Simulation summary

Task: estimate the r2SCAN+rVV10 result for Pnma ZrPtGe(100) on F-43m LiZnP(110) (remark: this method failed a lab check: work of separation).
Answer: work of separation 2.30 J/m²

Q: What does r2SCAN+rVV10 give for a film of R-3c Ti2O3(0001) on F-43m ZnTe(111)A, coincidence cell 2 (remark: this method failed a lab check: work of separation)?
A: The work of separation is 1.04 J/m².